Computed values

When ordered Ge0.25Si0.75 (space group P2/m) is calculated with HSE06@PBE, the calculated lowest direct bandgap is 1.220 eV.